Simulation summary

Rb2KSbSe4 [I-42m] by r2SCAN+rVV10 shifted to the HSE06 gap => refractive index at 589 nm (E ⊥ c) 2.32, c-axis refractive index at 589 nm 2.33
BaCa2BiAs [P4mm] by r2SCAN+rVV10 => Ca quadrupolar coupling magnitude 4.85 MHz, Ca NQR frequency ν_NQR (highest line) 1.03 MHz, EFG V_zz (Bi) 3.00 ×10²¹ V/m², asymmetry parameter of the electric field gradient at Bi 0.00, Bi quadrupolar coupling magnitude 30.6 MHz, Bi NQR frequency ν_NQR (highest line) 5.10 MHz
Cu1 Ir2 Rh2 [P-3m1, No. 164] by r2SCAN => mean imaginary dielectric constant ε₂ due to interband transitions at wavelengths of 800 to 2500 nm 85
La2AuGaTe5 [Cmc21] by r2SCAN+rVV10 => formation energy from the elements -1.11 eV per atom
F6 Hf1 K2 [C2/c, No. 15] by r2SCAN => bulk modulus B_0 48 GPa
Fe3 Sn5 Y2 [C2/m, No. 12] by r2SCAN => Fermi-level density of states 0.42 per eV per atom
Re1 Te2 [P-1, No. 2] by r2SCAN+rVV10 => computed direct band gap 0.77 eV, computed SOC-corrected band gap 0.48 eV
Pd5 Sn2 Y1 [Immm, No. 71] by r2SCAN => real part of the relative permittivity at 633 nm 0.31, dielectric loss factor ε″ at 633 nm wavelength 17
Br8 Na1 Pb2 Y1 [P2/m, No. 10] by r2SCAN+rVV10 => energy above the convex hull 35 meV/atom, cohesive energy 3.46 eV per atom, calculated density 4.77 g/cm³, E_form (SOC) -1.454 eV per atom
Co1 Pt2 Rb2 S4 [C2/m, No. 12] by r2SCAN+rVV10 shifted to the HSE06 gap => long-wavelength refractive index 2.45, ε_∞ 6.01, n at 589 nm 2.73, optical anisotropy Δn in the long-wavelength limit 0.249, double refraction for 589 nm light 0.377, optical absorption edge at 1 μm⁻¹ (direct transitions only) 2.28 eV
Cu2MgSnSe4 [I-4] by r2SCAN => bulk/shear modulus ratio 2.62, compressional wave velocity 4.20 km/s, transverse speed of sound 2.11 km/s, v_m 2.37 km/s, Debye temperature T_D 245 K, minimal lattice thermal conductivity (k_min) 0.56 W m⁻¹ K⁻¹
Ca1 Ge2 Pt4 [P42/mnm, No. 136] by r2SCAN => bare plasma frequency ω_pl 3.83 eV, rms Fermi velocity ⟨v_F²⟩^(1/2) 4.77 ×10⁵ m/s, ρ_0λ product 17.5 ×10⁻¹⁶ Ω m², lowest plasma frequency ω_p 2.98 eV, highest plasma frequency ω_p in any direction 5.13 eV, best-axis ρλ 10.8 ×10⁻¹⁶ Ω m²
TiRh2Au [P4/mmm] by r2SCAN => CIELAB lightness L* 85, colour parameter a* -1, CIELAB b* -2, chroma (C*_ab) 2
Br4 Pb1 Sr1 [P2/m, No. 10] by r2SCAN shifted to the HSE06 gap + SOC => long-wavelength refractive index 1.99, ε_∞ 3.96, n at 589 nm 2.08, optical anisotropy Δn in the long-wavelength limit 0.089, double refraction for 589 nm light 0.105, Abbe number V_d 15
Mo1 O5 V1 [Cm, No. 8] by r2SCAN+U => avg. Bader charge (V) 2.19 e, avg. Bader charge (Mo) 2.88 e, avg. Bader charge (O) -1.01 e
Ca1 Mg6 Y3 [P21/m, No. 11] by r2SCAN => Fermi-level density of states 0.65 per eV per atom